Task: estimate the hybrid DFT (HSE06) result for SrCuSe2 (No. 123).
Answer: calculated band-gap energy 0.00 eV

Q: What does OFR2 give for CoNi2 (C2/m)?
A: The calculated band-gap energy is 0.00 eV.

Q: What does mTASK give for Zr5CdPb3 (No. 193)?
A: The calculated band-gap energy is 0.00 eV.

Task: estimate the HSEsol result for P4Se2S3 (No. 15) (in the unit cell of As4Se2S3).
Answer: calculated band-gap energy 1.32 eV

Q: What does DFT (r2SCAN) give for Co3Ag2Cu2 (No. 107)?
A: The calculated band-gap energy is 0.00 eV.

Task: estimate the vdW-DF result for HfWS2Te2 (No. 156).
Answer: calculated band-gap energy 0.00 eV

Q: What does DFT (LDA) give for Pb2Sn2S3Te (Pmm2) (-3.6% uniaxial strain along [100])?
A: The calculated band-gap energy is 0.00 eV.

Task: estimate the evGW0@r2SCAN result for Li2Ba7Pb2P12O40 (P-1).
Answer: calculated band-gap energy 7.19 eV

Q: What does DFT (LDA) give for ordered Ga0.125Al0.875Sb0.25As0.75 (No. 6)?
A: The calculated band-gap energy is 0.75 eV.

Task: estimate the hybrid DFT (HSE06) result for Ge2SnSi3C6 (P1).
Answer: calculated band-gap energy 0.94 eV

Task: estimate the AM05 result for Hf3Zr2VN6 (No. 156) (+2% (0001) biaxial strain, out-of-plane dimension fixed).
Answer: calculated band-gap energy 0.00 eV

Q: What does DFT (LDA) give for Pd2Se3 (No. 63) (remark: doubtful: the gap is so narrow that the bands may be crossed or inverted)?
A: The calculated band-gap energy is 0.08 eV.

Q: What does hybrid DFT (HSE06) give for Ba2CuPd3Zn4 (C222) (-1% uniaxial strain along [100])?
A: The calculated band-gap energy is 0.00 eV.

Q: What does DFT (PBEsol) give for IrMn8 (No. 139) (in the unit cell of IrNi8)?
A: The calculated band-gap energy is 0.00 eV.

Q: What does DFT (r2SCAN) give for SrAg2GeS4 (No. 31) (ε_biax = +3% in the (100) plane)?
A: The calculated band-gap energy is 1.71 eV.
When unstrained SrAg2GeS4 (tetragonal) is measured, the band gap is 1.73 eV.

Q: What does hybrid DFT (HSE06) give for Cu3AgGa2Al2Te8 (No. 5) (ε_biax = -0.8% in the (001) plane)?
A: The calculated band-gap energy is 0.97 eV.